The V_Si defect at the pure-edge Lomer dislocation with Si core in cubic SiC in F-43m (Burgers vector 1/2⟨110⟩, line along ⟨110⟩, glide plane (001), core structure: 5/7 ring, one defect per 12.3 Å of line) was studied in HSE06 on r2SCAN geometries (remark: not checked against measurements; the crystal between the cell's cores is strongly sheared; a neighbour fills the vacancy at the core or in the bulk), where its most stable charge state at the dislocation core with the Fermi level at mid-gap equals 1 e, its stable q (bulk site, EF − EV = Eg/2) equals 2 e, its core-site defect level (+2/+1) above bulk Ev equals 1.03 eV, its core-site defect level (+1/0) above bulk Ev equals 1.81 eV, its bulk defect level (+2/+1) above Ev equals 1.43 eV and its bulk defect level (+1/-1) above Ev equals 2.13 eV.
A vacancy of Si next to interstitial H in alpha-quartz SiO2 in P3221 (charge -3) was studied in DFT-r2SCAN, where its average partial charge from Bader analysis of 2 oxygen atoms 2.9 Å away from the defect center equals -1.62 e, its q_Bader(O) for one atom 3.0 Å from the defect center equals -1.52 e, its q_Bader(Si) for one atom 3.5 Å from the defect center equals 3.20 e, its q_Bader(O) for one atom 4.2 Å from the defect center equals -1.62 e, its q_Bader(Si) for one atom 4.3 Å from the defect center equals 3.25 e and its q_Bader(O) for one atom 4.3 Å from the defect center equals -1.55 e.
Within ωB97X-D3(BJ), the gas-phase ligand exchange Si(OCH3)4 + SiH2Cl2 → SiCl(OCH3)3 + SiH2ClOCH3 is found to have an entropy of reaction at 298 K and 1 bar of 12.6 J/(mol K) and a vibrational zero-point term in ΔrH of 0.6 kJ mol⁻¹.
A C atom (bonded to 3 H and C; one of 2 alike) of intact adsorbed 3-hexyne on bare Mo(110) (coverage 0.89 per nm²) was studied in r2SCAN ΔSCF on r2SCAN+rVV10 geometries (remark: not checked against measurements), where its core-level C 1s binding-energy shift (relative to C bonded to 3 H and C in gaseous hexyne, after adding the adsorbate-free surface's work function) equals -1.09 eV, its initial-state part of the C 1s shift (relative to C bonded to 3 H and C in gaseous hexyne, after adding the adsorbate-free surface's work function) equals 0.94 eV and its final-state (screening) part of the C 1s shift (relative to C bonded to 3 H and C in gaseous hexyne, after adding the adsorbate-free surface's work function) equals -2.03 eV.
Within HSE06 on r2SCAN geometries, an O atom (bonded to 3 In and 1 Ga; to 2 In and 1 Ga without the defect; 3.28 Å from the defect) at interstitial H (charge -1; as a hydroxyl; nearest metals Ga at 2.4 Å, In at 2.5 Å, In at 2.7 Å, In at 2.9 Å and In at 3.1 Å) in a-InGaZnO4 (remark: such values missed their lab check; a learned potential made the glass; metals trap two of the electrons, and in HSE06 such forms are almost never as stable as charge +1; includes a lasting rearrangement of the glass) is found to have a NQCC C_Q for ¹⁷O of -2.44 MHz.
Within one-shot HSE06 on r2SCAN+rVV10 orbitals and geometries, a Pca2_1 HfO2 (101) slab in vacuum (8 cation layers) (polar axis c, with 4 H2O taken up on each face per 36 Å² cell) (remark: not checked against measurements; includes the effect of the field from its faces' net charge; it may have no barrier to the lower form; only metastable) is found to have a surface excess energy per unit area relative to the parent crystal and gaseous H2O at 0 K, averaged over both sides of -0.180 J/m² and an E_form from bulk monoclinic P21/c and free molecular H2O at 0 K of 20.6 meV per cation.
the isolated neutral N–Zr diatomic system (lowest electronic state found, head-on collision, by centre-of-mass energy) was studied in scalar-relativistic MP2 (remark: not checked against measurements), where its distance of closest approach at 1 eV equals 1.285 Å, its distance of closest approach at 3 eV equals 1.250 Å, its distance of closest approach at 10 eV equals 1.160 Å, its distance of closest approach at 30 eV equals 1.021 Å, its distance of closest approach at 300 eV equals 0.626 Å and its distance of closest approach at 1000 eV equals 0.4157 Å.
Within LDA on r2SCAN geometries, the (111) extrinsic stacking fault in cubic ZnS in F-43m (remark: not checked against measurements) is found to have a fault energy per unit area of 15.3 mJ/m².